{"compound": "CeCu2Si2", "space_group": "I4/mmm", "method": "r2SCAN meta-GGA", "remark": "in its own antiferromagnetic order", "magnetic moment per atom [Bohr magnetons per atom]": 0.00}
{"compound": "antifluorite lithium sulphide", "method": "HSEsol", "calculated minimum direct band gap [eV]": 5.35}